Computed values

We ran r2SCAN+rVV10 on Cs3TeSe [P-6] and found that its hole eff. mass (ab plane) is 5.7 m₀ and its hole eff. mass (c direction) is 0.75 m₀. We ran r2SCAN on K-phase YSiO2N [C2/c] and found that its hole band mass in a direction inclined at 8° to [001] is 3.5 m₀, its mh at 8° to the (100) plane normal is 9.4 m₀ and its hole effective mass along [010] is 34 m₀. We ran r2SCAN+U on KCoAsO4 [R-3] and found that its hole eff. mass (ab plane) is 7.9 m₀. We ran r2SCAN on Ba4B11O20F [Cmc21] and found that its hole eff. mass (c direction) is 11 m₀. We ran r2SCAN+rVV10 on Pt(SO4)2 [P21/c] and found that its hole effective mass along [010] is 5.0 m₀, its hole eff. mass (c direction) is 5.3 m₀ and its hole effective mass perpendicular to the bc plane is 35 m₀. We ran r2SCAN on CaCoHf2N4 [Cmcm] and found that its hole eff. mass (c direction) is 1.6 m₀, its mh* (∥ a) is 2.8 m₀ and its hole effective mass along [010] is 3.0 m₀. We ran r2SCAN on CsTlHg2F8 [P2/m] and found that its hole effective mass along [010] is 1.8 m₀, its hole mass along an axis tilted 12° from [101] is 3.4 m₀ and its hole mass along an axis tilted 16° from [10−1] is 25 m₀. When Bi2CoTiO6 [R3] is calculated with r2SCAN+U, the hole eff. mass (ab plane) is 2.9 m₀. When RbK2VBr6 [R3] is calculated with r2SCAN+U+rVV10, the hole eff. mass (ab plane) is 13 m₀ and the hole eff. mass (c direction) is 16 m₀. We ran r2SCAN+rVV10 on C4H8CaO10P2 [P2/c] and found that its mh at 12° to the (100) plane normal is 13 m₀. When CBr3F [Pnma] is calculated with r2SCAN+rVV10, the hole effective mass along [010] is 1.6 m₀, the mh* (∥ a) is 9.2 m₀ and the hole eff. mass (c direction) is 12 m₀. We ran r2SCAN+rVV10 on NaIn2PuI6 [R3] and found that its hole eff. mass (ab plane) is 12 m₀ and its hole eff. mass (c direction) is 46 m₀.